First-principles data

According to r²SCAN+rVV10, the reaction Si-H* + Al(NMe2)3 → Si-Al(NMe2)2* + HNMe2 (ligand exchange on a hydrogen-ended surface) on hydrogen-passivated Si(100)-2×1 surface with one H bonded to each dimer Si atom (lateral cell size 1.18 nm²) has a length of the new Al-Si bond in the product of 2.44 Å.